crystal	space group	system	method	result
Ga₂VNb₃C₂(112̄0)	P3m1	7.7 Å film	mBEEF	work function Φ 3.6 eV
Ru₂NbTa₃	Amm2	-	MACE-MPA-0 (machine-learned potential)	bulk modulus B_0 263 GPa